Computed values

ωB97M-V/SMD//B3LYP-D4 run on second intermediate in the aqueous cleavage of the Ti-O bond of Ti(OSiH3)2(OH)-OSiH3 (a cluster model of a silicate of Ti) by HF2⁻, 3 further explicit waters, etchant at 1 mol/L, a path on which the metal first binds the new group; at this point: with the bond whole and a new group other than water on the metal finished: Ti-O Wiberg bond order (bond to the leaving group) = 0.87, intrinsic atomic orbital charge on the central Ti = 1.52 e, intrinsic atomic orbital charge on the leaving O = -0.89 e
r²SCAN with HSE06 band edges run on A-type La2O3, Co substitutional on La (remark: less sure for a partly filled d or f shell; r2SCAN misplaces the host's 4f levels; the carriers may be the host's own; a charge may not be stable; the host's gap may be too narrow; this method missed its lab check) finished: transition level above valence band (+4/+3) = 0.69 eV, transition level below conduction band (+4/+3) = 4.60 eV
r²SCAN+rVV10 run on RhAl(110)/w-ZnO(0001)/RhAl(110) heterostructure under short-circuit boundary conditions, 8 cation layers thick, CsCl-type RhAl strained to match the film, single domain with abrupt interfaces, layers numbered along the polarization direction (remark: not checked against measurements; the electrode is strained by up to 6.0%) finished: mean cation Bader charge in cation plane 7 = 1.26 e, mean cation Bader charge in cation plane 8 = 1.02 e
PBEsol on r²SCAN geometries run on Ir-Al compound IrAl in Pm-3m, no. 221, vacancy-assisted Rh migration, replacing aluminum, with an aluminum-site vacancy as its partner (remark: not checked against measurements; an upper bound; activation energies built on it missed their lab check) finished: migration barrier (in all three dimensions) = 2.18 eV, top of the highest hop in which the guest moves (above the lowest guest-vacancy pair) = 1.55 eV
DD-PBE0 on HSE06 geometries run on diamond cubic Si in Fd-3m, no. 227, Na–Au complex (Na_i–Au_Si), Q = +1, S = 1/2, point group ~Cs (remark: the ground state is unsure) finished: net spin on all the Au atoms = 0.14 electrons, net spin on all the Na atoms = 0.01 electrons, net spin on all the Si atoms = 0.85 electrons
r2SCAN run on amorphous multicomponent oxide with In, Ga and Zn cations in a mole ratio of 1:1:4, O atom (bonded to 1 In, 1 Ga and 2 Zn; 3.43 Å from the defect) at an O vacancy (charge +2; the missing O was bonded to 4 Zn; nearest metals Zn at 1.9 Å, Zn at 2.0 Å, Zn at 2.2 Å, Zn at 2.5 Å and Zn at 3.4 Å) (remark: not checked against measurements; a learned potential made the glass; includes a lasting rearrangement of the glass; without the cell's charged background, about 0.2 eV higher per unit of positive charge; with the core hole its sign may differ) finished: initial-state O 1s binding-energy shift (relative to its element's mean in the defect-free film) = 0.28 eV, initial-state O 1s binding-energy shift (relative to the same atom without the defect) = 0.01 eV
rev-vdW-DF2 run on reaction of 4 TiF4(g) with 6 SiH2Cl2(g) to give TiSi2(s), 3 TiCl4(g), 4 SiF4(g) and 6 H2(g) (remark: this method missed its lab check, putting depositions too far uphill) finished: electronic reaction energy = -4.73 eV, reaction free energy with each gas at 1 bar (200 °C) = -5.54 eV, reaction free energy with each gas at 1 bar (300 °C) = -5.67 eV, reaction free energy with each gas at 1 bar (400 °C) = -5.83 eV
r2SCAN run on V_O–2H complex near the HfO2/GaN(0001) interface, 0.8 Å deep in a-HfO2 on Ga-face GaN (0001), interface 1 (remark: one site in one model; includes a wider rearrangement of the stack; a lower structure may be missing; not checked against measurements) finished: binding energy (positive if bound) relative to 2 free H atoms (charge +2 before and after) = 6.23 eV, binding energy (positive if bound) relative to 2 free H atoms (Fermi level at mid-gap of GaN) = 6.23 eV